DFT results

crystal & space group & system & theory & density of states N(E) averaged over approximately EF ± 0.4 eV [states/eV per atom] & spin polarization around the Fermi energy [%] & highest spin magnetic moment among all atomic sites [μB] \\
\hline
HfFe2Pd9 & P4/mmm & under biaxial strain of +1% in the (110) plane & mTASK & 0.470 & -19.60 & 3.790 \\